Within r2SCAN with HSE06 band edges, an indium-on-molybdenum antisite (In_Mo) in Bi3 In1 Mo2 O12 [C2/c] (in the growth that favours it most) is found to have a defect formation energy with EF halfway between the VBM and CBM of 2.00 eV.
Nb1 S2 [R3m] was studied in r2SCAN+rVV10, where its exfoliation energy normalised by in-plane area equals 22.3 meV/Å², its energy cost per atom of exfoliating a layer equals 72 meV/atom, its monolayer IP equals 6.33 eV and its 1L electron affinity equals 6.05 eV.
The (101) face of Nd1 Rh1 Si3 [I4mm] (outermost layer a half-occupied layer of Nd, subsurface Si) was studied in r²SCAN, where its surface energy averaged over both terminations equals 1.39 J m-2 and its average tensile surface stress (τ11 + τ22)/2 equals 1.7 N/m.
Within r²SCAN, a randomly substituted solid solution of Cu2ZnSi0.625Sn0.375S4 [Pmn21] is found to have a mixing enthalpy of 7.6 meV/atom, an Ω (regular solution model) of 0.261 eV per shared site, a D_calc of 4.27 g/cm³ and a (V − V_Vegard)/V_Vegard of 0.0 %.
Mg on Al's site in ScAl3N4 [Cm] (site 2a at 0.24 0 0.9) was studied in r2SCAN with HSE06 band edges, where its acceptor ionization energy (0/-) equals 1.10 eV and its Ec − ε(0/-) equals 3.93 eV.
Within DD-RSH-CAM, N on Se's site in Sr2Sb2O2Se3 [C2/m] (site 4i at 0.37 0 0.3) (remark: By its imaginary polar vibration the perfect crystal would distort at 0 K, and these numbers are for the undistorted form) is found to have an acceptor ionization energy (0/-) of 0.00 eV and an Ec − ε(0/-) of 1.23 eV.
Within r²SCAN, the (110) face of L12 ZrPt3 (outermost layer a half-occupied layer of Pt, subsurface ZrPt) is found to have a vertical relaxation of surface platinum (negative towards the centre of the slab) of -0.14 Å.
A defect pair of an aluminum-for-silicon substitution and a boron-for-silicon substitution (Al_Si–B_Si) in β-Si3N4 was studied in r²SCAN, where its ε(-/2-) − Ev equals 1.22 eV.